[rev-vdW-DF2] the reaction Cu(iPr-amd)* → Cu(CH3CH(CH2)NC(CH3)NCH(CH3)CH3)* + H* on Al-terminated θ-CuAl2(001) precovered with 3.8 CH3 per nm², 1.83 nm² cell, iPr-amd: N,N'-diisopropylacetamidinate (remark: this method missed its lab check on clean surfaces' barriers; the surface itself rearranges; the layer rearranges into a lower form than its reference; the search may have missed a lower arrangement of the layer): activation barrier relative to the adsorbed reactant = 1.78 eV
[RPBE//rev-vdW-DF2] elementary step CH₂C* → CHC* + H* at the Al/Co-terminated (110) surface of CoAl: activation barrier relative to the adsorbed reactant = 0.97 eV
[r2SCAN+rVV10//rev-vdW-DF2] dissociation of adsorbed MoCl₅ into adsorbed MoCl₄ and Cl on Zn-precovered Mo(110) (14.3 Zn atoms per nm²), A = 1.12 nm² (remark: the same calculation in rev-vdW-DF2 missed its lab check on clean surfaces' barriers): activation barrier relative to the adsorbed reactant = 0.26 eV, apparent activation energy relative to the gas-phase reactant = -3.59 eV
[r2SCAN+rVV10//rev-vdW-DF2] decomposition of adsorbed CH₃C(CH)O to adsorbed CH₃CO and adsorbed CH on the W(110) surface (remark: the same calculation in rev-vdW-DF2 missed its lab check): activation barrier relative to the adsorbed reactant = 0.51 eV
[rev-vdW-DF2] SiH₃Br* dissociation into SiH₃* and Br* on Si-terminated C54 TiSi₂(111) with 17.6 Si adatoms per nm², A = 1.36 nm² (remark: this method missed its lab check on clean surfaces' barriers; the surface itself rearranges; the layer rearranges into a lower form than its reference; the layer has a lower arrangement that the search missed; counts from the reactant's rearranged layer; the search may have missed a lower arrangement of the layer): activation barrier relative to the adsorbed reactant = 0.30 eV, reverse barrier height, Eb,rev, from products at infinite separation on the surface = 1.87 eV
[optB88-vdW//rev-vdW-DF2] the reaction CH3O* → CH3* + O* on Si-terminated Mo3Si(110) (remark: the same calculation in rev-vdW-DF2 missed its lab check): activation barrier relative to the adsorbed reactant = 1.59 eV
[rev-vdW-DF2] SiCl₂CH₃* → CH₃* + SiCl₂* on Si-terminated NiSi₂(111) (remark: this method missed its lab check): activation barrier relative to the adsorbed reactant = 1.70 eV
[optB88-vdW//rev-vdW-DF2] elementary step AlCl₃F* → AlCl₃* + F* at the Al/Ir-terminated (110) surface of IrAl (remark: the same calculation in rev-vdW-DF2 missed its lab check; a lower path, on which other bonds change too, may exist; only an estimate, as no saddle converged): activation barrier relative to the adsorbed reactant = 1.01 eV
[RPBE//rev-vdW-DF2] elementary step CH₃CH(CH₃)NC(CH₃)N* → CH₃C(CH₃)NC(CH₃)N* + H* at the Al/Ni-terminated (110) surface of NiAl: activation barrier relative to the adsorbed reactant = 1.31 eV
[rev-vdW-DF2] reaction Rh(acac)(CO)* → Rh(acac)* + CO* on Rh(111), acac: acetylacetonate (remark: this method missed its lab check): activation barrier relative to the adsorbed reactant = 0.53 eV
[rev-vdW-DF2] AlH₂(N(CH₃)₃)* → AlH(N(CH₃)₃)* + H* on Ru(0001) (remark: this method missed its lab check): activation barrier relative to the adsorbed reactant = 0.10 eV
[r2SCAN+rVV10//rev-vdW-DF2] cleavage of cyclo[CH(SiCl)CHCHCHCH]* to give C5H5* and SiCl* over Si-terminated IrSi(011) (unit cell with b < a < c) (remark: the same calculation in rev-vdW-DF2 missed its lab check): activation barrier relative to the adsorbed reactant = 0.90 eV
[optB88-vdW//rev-vdW-DF2] reaction BC* → B* + C* on Ni-terminated δ-Ni2Si(100) (axes b < a < c) (remark: the same calculation in rev-vdW-DF2 missed its lab check): activation barrier relative to the adsorbed reactant = 1.39 eV
[r2SCAN+rVV10//rev-vdW-DF2] reaction cyclo[CH2CH2CHCHCH]* → CpH* + H* on Mo/N-terminated β-Mo2N(001) (remark: the same calculation in rev-vdW-DF2 missed its lab check): activation barrier relative to the adsorbed reactant = 0.44 eV
[RPBE//rev-vdW-DF2] bond scission in Ta(CH₃OH)(CH₃O)₂(NH)* to give Ta(CH₃O)₂(NH)* and CH₃OH* on the N-terminated ε-TaN(101̄1) slab: activation barrier relative to the adsorbed reactant = 0.38 eV
[RPBE//rev-vdW-DF2] the reaction CH2NH2* → CH2* + NH2* on Mo/Si-terminated tetragonal MoSi2(110): activation barrier relative to the adsorbed reactant = 1.21 eV
[RPBE//rev-vdW-DF2] reaction Al(N(CH3)2)2(Cp)* → Al(N(CH3)2)(Cp)* + N(CH3)2* on Al-terminated Al3Ta(110): activation barrier relative to the adsorbed reactant = 0.50 eV, apparent activation energy relative to the gas-phase reactant = -0.53 eV
[r2SCAN+rVV10//rev-vdW-DF2] reaction Ru(CH3C(CH2)C(CH2)CH2)(CO)3* → Ru(CO)3* + CH3C(CH2)C(CH2)CH2* on Ru/Si-terminated CsCl-type RuSi(110) (remark: the same calculation in rev-vdW-DF2 missed its lab check): activation barrier relative to the adsorbed reactant = 0.96 eV
[rev-vdW-DF2] scission of CHCHCHCHC* into CCHCHCHC* and H* on γ-TiAl(110) terminated by Al (remark: this method missed its lab check): activation barrier relative to the adsorbed reactant = 0.34 eV
[RPBE//rev-vdW-DF2] reaction CuO(hfac)* → Cu(hfac)* + O* on Cu(111), hfac: hexafluoroacetylacetonate: activation barrier relative to the adsorbed reactant = 0.19 eV
[optB88-vdW//rev-vdW-DF2] CHCHC* → CHC* + CH* on TiSi(210) (Si-term., b < c < a) (remark: the same calculation in rev-vdW-DF2 missed its lab check): activation barrier relative to the adsorbed reactant = 1.38 eV
[r2SCAN+rVV10//rev-vdW-DF2] dissociation of adsorbed cyclo[CH₂CH₂CH₂CH₂CH₂] into cyclo[CH₂CH₂CH₂CH₂CH]* and H* on Co/Si-terminated CoSi(100) (remark: the same calculation in rev-vdW-DF2 missed its lab check; the slab's lower magnetic state isn't used): activation barrier relative to the adsorbed reactant = 0.68 eV, apparent activation energy relative to the gas-phase reactant = -0.02 eV
[r2SCAN+rVV10//rev-vdW-DF2] CCHCH₂CCCH₂CHC(ads) → CCHCH₂CCCHCHC(ads) + H(ads) on the Ir(211) surface (remark: the same calculation in rev-vdW-DF2 missed its lab check): activation barrier relative to the adsorbed reactant = 0.67 eV
[RPBE//rev-vdW-DF2] bond scission in adsorbed CH₂C(O)CHC(CH₂)O yielding CH₂CCHC(CH₂)O* + O* on the Ni/Si termination of NiSi(010) (Miller indices for b < a < c): activation barrier relative to the adsorbed reactant = 1.51 eV